Computed values

SmCuP2 (I4/mmm) was studied in r2SCAN, where its interband ε2 at 3 eV equals 11 and its interband ε2 at 5 eV equals 8.5.

Within r2SCAN, CsCl-type YIr is found to have an interband ε2 at 0.5 eV of 160, an interband ε2 at 0.75 eV of 88, an interband ε2 at 1 eV of 48, an interband ε2 at 1.25 eV of 31, an interband ε2 at 1.5 eV of 20 and an interband ε2 at 2 eV of 9.5.

Cd2PbAs2 (P-3m1) was studied in r2SCAN+rVV10, where its interband ε2 at 3 eV equals 24 and its interband ε2 at 5 eV equals 5.7.

Within r2SCAN+rVV10, NaAu2Sb2 (C2/m, no. 12) is found to have an interband ε2 at 0.5 eV of 26, an interband ε2 at 0.75 eV of 23, an interband ε2 at 1 eV of 14, an interband ε2 at 1.25 eV of 11, an interband ε2 at 1.5 eV of 13 and an interband ε2 at 2 eV of 17.